Calculated properties

chalcopyrite copper aluminium diselenide (No. 122), neutral copper self-interstitial, 32-site supercell | PBEsol | calculated widest gap near the Fermi level 0.672 eV | calculated gap between filled and empty levels 0.000 eV; vs expt.: undoped CuAlSe2 (chalcopyrite, I-42d): band gap = 2.7 eV (direct)
tetragonal strontium hafnate(100) surface (No. 140), 5.7 Å thick layer | MACE-MPA-0 (machine-learned potential) | surface energy 1.04 J/m2
CuPt-ordered In2PAs (R3m), (11-20) surface, 4.2 Å film | PBEsol | electron affinity 3.65 eV
CoFe (No. 65) | LDA | density of states within about 0.2 eV of the Fermi level 1.114 states/eV per atom | mean Fermi velocity 3.179 10⁵ m/s | spin polarisation near the Fermi level -54.00 % | largest spin moment on one atom 2.445 μB; vs expt.: CoFe (Pm-3m): ordered moment = 2.8 μB (for Fe, ordered alloy, approximate, neutron diffraction and magnetization)
NaLiSb2Se4 (Cm), (010) surface, 14.3 Å film | PET-OMat-S (machine-learned potential) | surface energy 0.13 J/m2
LaBiScAlO₆ (No. 146) | PBEsol | calculated band gap 2.93 eV
C15 HfZn₂ (No. 227), hafnium-site niobium, 1-in-8 replacement | PBE (remark: doubtful: it includes the strain energy of another functional's geometry) | substitution energy 0.32 eV
GaAl₄As₃Sb₂ (No. 160) | MACE-MPA-0 (machine-learned potential) | lowest optical phonon at the zone centre (negative if imaginary) 39.21 cm⁻¹
CsKF₂(110) surface (No. 123), 8.8 Å thick layer | PET-MAD-S 1.6 (machine-learned potential) | surface energy 0.11 J/m2
Hg₆ZnSeTe₆ (No. 160) | PBE+U | calculated gap between filled and empty levels 0.000 eV
Ba₂CuO₃, film, in (001) orientation,, with a thickness of about 13 Å, orientation given in the ordered crystal's own axes | PBEsol | calculated band gap 0.00 eV
stannite Cu₂CoSiS₄, neutral vacant silicon site, 32-site supercell | PBE (remark: not the ground state) | density of states within about 0.4 eV of the Fermi level 0.545 states/eV per atom | spin polarisation near the Fermi level -5.90 % | net spin moment of the cell 9.641 μB | largest spin moment on one atom 2.065 μB